We ran MACE-MPA-0 (machine-learned potential) on cuprite Cu₂O(111) surface (thickness t = 7.5 Å) and found that its surface formation energy is 0.79 J m⁻². When the (0001) surface of alpha-quartz GeO2 in P3221 (5.7 Å film) is calculated with PBE+D3 (remark: doubtful: it includes the strain energy of another functional's geometry), the surface formation energy is 1.77 J m⁻². We ran WC on rock-salt LuS(110) surface in Fm3̄m, #225 (thickness t = 7.5 Å) and found that its surface formation energy is 1.30 J m⁻². When CeO₃Sr(112̄0) surface in P3m1, #156 (thickness t = 3.9 Å) is calculated with SCAN (remark: doubtful: it includes the strain energy of another functional's geometry), the surface formation energy is 0.86 J m⁻². When Cd₄S₃Te(112̄0) surface in R3̄m, #166 (thickness t = 5.8 Å) is calculated with PBEsol, the surface formation energy is 0.69 J m⁻². When the (100) surface of TiNiGe in Pnma (9.2 Å film) is calculated with PET-OMat-S (machine-learned potential), the surface formation energy is 1.95 J m⁻². We ran revPBE+D3 on AlAs₂Ga₂P(100) surface in I4̄m2, #119 (thickness t = 7.9 Å) (remark: doubtful: it includes the strain energy of another functional's geometry) and found that its surface formation energy is 0.93 J m⁻². When the (100) surface of Fe5Ni in Cmmm (6.0 Å film) is calculated with EAM (force field), the surface formation energy is 1.50 J m⁻². When Si₄VW(100) surface in Cmmm, #65 (thickness t = 11.2 Å) is calculated with r2SCAN+rVV10 (remark: doubtful: it includes the strain energy of another functional's geometry), the surface formation energy is 2.59 J m⁻². We ran r2SCAN on FeSb₂(010) surface in Pnnm, #58 (thickness t = 6.4 Å) (remark: doubtful: it includes the strain energy of another functional's geometry) and found that its surface formation energy is 1.06 J m⁻². We ran MACE-MPA-0 (machine-learned potential) on the (0001) surface of Ti in P6/mmm (7.5 Å film) and found that its surface formation energy is 2.37 J m⁻². Experiment gives Ti (phase not stated) a mean surface energy of 1.7 J/m² (high temperature, printed temperature unit doubtful). We ran PBEsol on GeSi₃Ti₂(001) surface in P2/c, #13 (thickness t = 6.4 Å) and found that its surface formation energy is 2.02 J m⁻².